Computed values

| Compound | Symmetry | System | Functional | Remark | Result |
|---|---|---|---|---|---|
| Rh₂NbMg | No. 225 | - | PBEsol+SOC | - | electronic DOS in a window of about ±0.2 eV centered on the Fermi energy 0.822 states/eV per atom |
| Lu2ScInN | P4/mmm | on the lattice of Y2ScInN | BEEF-vdW | - | electronic DOS in a window of about ±0.2 eV centered on the Fermi energy 0.509 states/eV per atom; Voigt–Reuss–Hill shear modulus 60.58 GPa; Hill-averaged Young's modulus 143.1 GPa; elastic stiffness coefficient c11 147.0 GPa; elastic stiffness coefficient c12 24.29 GPa; elastic stiffness coefficient c13 43.08 GPa |
| CuPdV₂ | No. 123 | - | r2SCAN+SOC | - | electronic DOS in a window of about ±0.2 eV centered on the Fermi energy 0.869 states/eV per atom; mean magnitude of the group velocity on the Fermi surface 3.240 10⁵ m/s |
| Ti₅Si | No. 65 | - | HSE06 | doubtful: the average over energy may be far from the value at the Fermi level itself, and can even change the other way | electronic DOS in a window of about ±0.2 eV centered on the Fermi energy 0.512 states/eV per atom |
| Nb2Ni | Fmmm | - | HSE06 | - | electronic DOS in a window of about ±0.2 eV centered on the Fermi energy 0.614 states/eV per atom; mean magnitude of the group velocity on the Fermi surface 5.658 10⁵ m/s; Voigt–Reuss–Hill shear modulus 64.40 GPa; Hill-averaged Young's modulus 174.2 GPa; Poisson's ratio from the Hill-averaged bulk and shear moduli 0.352; longitudinal sound velocity v_l (polycrystalline) 5.635 km s⁻¹ |
| WHfSe₄ | No. 10 | - | r2SCAN+rVV10 | - | electronic DOS in a window of about ±0.2 eV centered on the Fermi energy 0.505 states/eV per atom |
| Bi₂Ru | No. 12 | - | r2SCAN | - | electronic DOS in a window of about ±0.2 eV centered on the Fermi energy 0.585 states/eV per atom |
| Co3Si | Cmcm | - | r2SCAN | - | electronic DOS in a window of about ±0.2 eV centered on the Fermi energy 0.474 states/eV per atom; spin polarization near E_F -9.47 %; Voigt–Reuss–Hill shear modulus 111.0 GPa; Hill-averaged Young's modulus 286.7 GPa; maximum local spin moment 1.927 μB; Poisson's ratio from the Hill-averaged bulk and shear moduli 0.291 |
| MgVCo4Ga2 | P4/mmm | - | LDA | - | electronic DOS in a window of about ±0.2 eV centered on the Fermi energy 1.005 states/eV per atom; maximum local spin moment 0.001 μB |
| Ti2Co2In | P4/mbm | - | PBEsol | - | electronic DOS in a window of about ±0.2 eV centered on the Fermi energy 0.784 states/eV per atom |
| Fe7Ni | Pmmm | - | r2SCAN+rVV10 | - | electronic DOS in a window of about ±0.2 eV centered on the Fermi energy 0.545 states/eV per atom; spin polarization near E_F -50.57 %; maximum local spin moment 2.998 μB |
| ScCdGa | P-6m2 | - | OFR2 | - | electronic DOS in a window of about ±0.2 eV centered on the Fermi energy 0.634 states/eV per atom; mean magnitude of the group velocity on the Fermi surface 4.786 10⁵ m/s |
| Ni₅PtFeMn | No. 38 | - | PBEsol | - | electronic DOS in a window of about ±0.2 eV centered on the Fermi energy 0.748 states/eV per atom; spin polarization near E_F -28.46 %; Voigt–Reuss–Hill shear modulus 107.4 GPa; Hill-averaged Young's modulus 277.1 GPa; maximum local spin moment 3.273 μB; Poisson's ratio from the Hill-averaged bulk and shear moduli 0.290 |
| LiCoBa₂N | No. 123 | on the lattice of Ba2CoAgN | BEEF-vdW | - | electronic DOS in a window of about ±0.2 eV centered on the Fermi energy 0.600 states/eV per atom; Voigt–Reuss–Hill shear modulus 24.34 GPa; Hill-averaged Young's modulus 61.86 GPa; elastic stiffness coefficient c11 81.86 GPa; elastic stiffness coefficient c12 12.44 GPa; elastic stiffness coefficient c13 14.60 GPa |
| RhSr₂PbO₅ | No. 71 | - | HSE06 | doubtful: the k-mesh, or the interpolation on it, may be too coarse | electronic DOS in a window of about ±0.2 eV centered on the Fermi energy 0.094 states/eV per atom |
| WGe₂ | No. 139 | - | r2SCAN | - | electronic DOS in a window of about ±0.2 eV centered on the Fermi energy 0.210 states/eV per atom; mean magnitude of the group velocity on the Fermi surface 4.675 10⁵ m/s; relative energy E_rel (reference: P6222 structure) -94.94 meV per atom |
| SnTi₂ | No. 194 | +3% uniaxial strain along [11-20] | r2SCAN | - | electronic DOS in a window of about ±0.2 eV centered on the Fermi energy 0.520 states/eV per atom; E_strained − E_unstrained 8.896 meV per atom; σ (uniaxial, tension positive) 5.146 GPa |
| Zn₄La | No. 63 | +5.4% shear strain between [001] and [100] | vdW-DF | - | electronic DOS in a window of about ±0.2 eV centered on the Fermi energy 0.639 states/eV per atom |
| CaRu₂BPb₂ | No. 123 | on the lattice of CaRu2BGe2 | LDA | - | electronic DOS in a window of about ±0.2 eV centered on the Fermi energy 0.402 states/eV per atom |
| delta-Ni₂Al₃ | - | +0.75% shear strain between [1-100] and [0001] | PBEsol | - | electronic DOS in a window of about ±0.2 eV centered on the Fermi energy 0.263 states/eV per atom; E_strained − E_unstrained 0.214 meV per atom; τ 0.693 GPa |
| Ga₄In₃PtSr₂ | No. 115 | - | MS-B86bl | doubtful | electronic DOS in a window of about ±0.2 eV centered on the Fermi energy 0.334 states/eV per atom |
| FePt3Cd2 | P4/mmm | - | LDA | - | electronic DOS in a window of about ±0.2 eV centered on the Fermi energy 0.589 states/eV per atom; spin polarization near E_F -49.33 %; maximum local spin moment 2.927 μB |
| Al₅Cu₂Ni₂Pt | No. 99 | - | PBEsol | - | electronic DOS in a window of about ±0.2 eV centered on the Fermi energy 0.313 states/eV per atom; Voigt–Reuss–Hill shear modulus 52.83 GPa; Hill-averaged Young's modulus 142.7 GPa; elastic stiffness coefficient c11 196.0 GPa; elastic stiffness coefficient c12 125.8 GPa; elastic stiffness coefficient c13 153.1 GPa |
| Fe2CoGe | F-43m | +2% uniaxial strain along [001], other dimensions held | PBEsol | - | electronic DOS in a window of about ±0.2 eV centered on the Fermi energy 0.562 states/eV per atom; mean magnitude of the group velocity on the Fermi surface 3.421 10⁵ m/s; maximum local spin moment 2.691 μB; E_strained − E_unstrained 3.870 meV per atom; σ (uniaxial, tension positive) 5.115 GPa |